Calculated properties

| Crystal | Symmetry | System | Functional | Remark | Result |
|---|---|---|---|---|---|
| Pd | Fm-3m, cubic | bound vacancy–sulfur pair, vacancies in equilibrium, under 1 bar each of H2S and H2, if no compound forms | PBEsol on rescaled r2SCAN geometries | not checked against measurements; run without spin, though r2SCAN would give the crystal moments; beyond the dilute limit, so only a formal value | log10 of the equilibrium concentration of dissolved S in atoms per host atom at 400 °C -1.7; log10 of the equilibrium concentration of dissolved S in atoms per host atom at 800 °C -1.4 |
| an isolated pair of neutral Be and Zn atoms | - | lowest electronic state found, head-on collision, by centre-of-mass energy | scalar-relativistic Hartree-Fock | not checked against measurements | minimum internuclear distance at a collision energy of 1 eV 2.028 angstrom; minimum internuclear distance at a collision energy of 3 eV 1.690 angstrom; minimum internuclear distance at a collision energy of 10 eV 1.286 angstrom; minimum internuclear distance at a collision energy of 30 eV 0.951 angstrom; minimum internuclear distance at a collision energy of 100 eV 0.683 angstrom; minimum internuclear distance at a collision energy of 300 eV 0.4845 angstrom |